DFT results

## SnWO5 (Pmc21)
PBE results
mean electron mass: 0.75 electron masses

## GeSb2Se2Te2 (R3m)
rev-vdW-DF2 results
energy of formation: -0.16 eV per atom

## HfN (P63/mmc), (10-10) surface, 5.5 Å film
PBE results
surface energy: 1.91 J/m²

## NbHf3N4 (Pm-3m), molybdenum substitutional on hafnium (MoHf), 1 out of 12
PET-MAD-S 1.6 (machine-learned potential) results
substitution energy: 2.90 eV

## ordered Mg0.5Zn0.5Ag3 (P4/mmm), aluminum substitutional on magnesium (AlMg), 1 out of 4
LDA results
density of states within about 0.4 eV of the Fermi level: 0.276 states/eV per atom

## KBiO3 (potassium bismuthate) (R-3)
PBEsol+D3 results
computed band gap: 1.15 eV
experiment: KBiO3 (phase not stated): band gap 2.04 eV

## SnPb2S3 (P-3m1), neutral antisite tin on the sulfur sublattice (SnS) (next to 6 Pb), pure-element reservoirs, 24-atom supercell
SevenNet-0 (machine-learned potential) results
defect formation energy: 1.95 eV

## C14 SrMg2 (P63/mmc), Zr substituting for Sr, 25% Zr
PBE results
density of states within about 0.4 eV of the Fermi level: 0.939 states/eV per atom

## GeSiN2O (Cm)
PBE results
computed band gap: 3.41 eV

## CrNbC (P4/nmm)
PBEsol results
lattice constant a: 3.097 Å
lattice constant c: 7.088 Å
density: 7.666 g/cm³
mean distance to the nearest neighbour: 2.021 Å
shortest distance between two atoms: 1.941 Å

## AlCo3Fe2 (P4/mmm)
PBE results
lattice constant a: 2.854 Å
lattice constant c: 8.531 Å
density: 7.538 g/cm³
mean distance to the nearest neighbour: 2.453 Å
mean distance from Al to its 8 nearest neighbours: 2.502 Å

## ordered InSe0.5S0.5 (P63mc), two-dimensional crystal, 3-layer-thick film
HSE06@PBE results
remark: doubtful
electron affinity: 4.83 eV

## Sc2GeHfO7 (Cm), (010) facet, 4.4 Å thick film
r2SCAN results
ionization potential: 5.99 eV

## TaVC2 (I41/amd), tungsten substitutional on tantalum (W_Ta), 1 out of 8
PBE results
remark: doubtful: it includes the strain energy of another functional's geometry
substitution energy: 1.31 eV

## Ta2Nb4N3 (C2/m)
PBE results
density of states within about 0.4 eV of the Fermi level: 0.398 states/eV per atom

## YScN2 (C2/m), (010) surface, 5.0 Å film
PBEsol results
surface energy: 2.77 J/m²

## Y2Sc4O9 (R3), neutral scandium monovacancy (VSc) (5-fold site), pure-element reservoirs, 60-atom supercell
r2SCAN results
defect formation energy: 12.08 eV

## WSSe (R3m), two-dimensional crystal, 2-layer-thick film
LDA results
remark: doubtful
electron affinity: 4.76 eV

## IrCoCdSi (P4mm)
PET-OMat-S (machine-learned potential) results
shear modulus (Hill average): 73.15 GPa
Young's modulus (Hill average): 191.2 GPa
elastic constant C11: 324.6 GPa
elastic constant C12: 99.04 GPa
elastic constant C13: 107.6 GPa
elastic constant C33: 223.7 GPa

## NaReO4 (sodium perrhenate) (I41/a), nitrogen substitutional on oxygen (NO), 6.25% N-doped
r2SCAN results
lattice constant a: 5.326 Å
lattice constant c: 11.67 Å
mean distance from the doped site to its nearest neighbour: 1.799 Å
change in volume per atom: 0.387 %

## InAl5P4As2 (Cm)
PBEsol results
energy of formation: -0.46 eV per atom

## AlGa5P6 (P3m1), tin substitutional on gallium (SnGa) (site 3 of 5), 6.67% Sn-doped
PBE results
computed gap between filled and empty levels: 0.000 eV

## Ti2V2SiGe3 (Fmm2)
PBEsol results
energy of formation: -0.39 eV per atom

## tetragonal zirconia, (100) facet, 8.9 Å thick film
TPSS results
ionization potential: 5.05 eV

## Ga2ZnLi6 (C2/m)
PBEsol results
volume: 17.4 Å³ per atom

## MgLi (Amm2), neutral magnesium monovacancy (VMg), Li-rich chemical potentials, 32 atoms per supercell, biaxial ε∥ = -1.5% in (10-10)
MACE-MPA-0 (machine-learned potential) results
defect formation energy: 0.77 eV

## ordered Hg0.4Zn0.6S0.8Se0.2 (Cm), neutral antisite selenium on the sulfur sublattice (SeS) (next to 1 Hg and 3 Zn), 30-atom supercell
r2SCAN+D4 results
computed widest gap near the Fermi level: 0.723 eV
computed gap between filled and empty levels: 0.723 eV

## O3-type sodium chromium disulfide, (11-20) facet, 7.1 Å thick film
PBE results
ionization potential: 3.93 eV

## TiWN2 (P-3m1)
PBE results
lattice constant a: 2.855 Å
lattice constant c: 5.635 Å
density: 10.84 g/cm³
mean distance to the nearest neighbour: 2.156 Å
shortest distance between two atoms: 2.143 Å

## LiAlS2 (lithium aluminum disulfide) (R3m), (11-20) facet, 3.8 Å thick film
PBE+D4 results
computed band gap: 3.54 eV

## ordered Ga0.2Al0.8As (Cm), (010) facet, 4.0 Å thick film
PBEsol results
surface energy: 0.65 J/m²

## AlGa3P3As (Amm2)
PBE results
energy of formation: -0.44 eV per atom